DFT results

[learned potential, on a structure that it relaxed and DFT didn't] SnHf2C MAX phase, (0001)-oriented surface: ΔE_H* (MLFF energy and relaxation, not DFT-relaxed) = -1.48 eV
[learned potential, on a structure that it relaxed and DFT didn't] AuPdBa2 (P2_1/m), (001)-oriented surface: ΔE_H* (MLFF energy and relaxation, not DFT-relaxed) = -0.33 eV, ΔE_O* (MLFF energy and relaxation, not DFT-relaxed) = -0.89 eV, E_ads of OH (MLIP energy and geometry, no DFT relaxation) = -1.5 eV